Calculated properties

- Al2Ge2O7 (space group C2/c, No. 15): HSE ΔE_f -2.36 eV/atom
- Co8Cu (space group I4/mmm): r²SCAN ΔE_f 0.05 eV/atom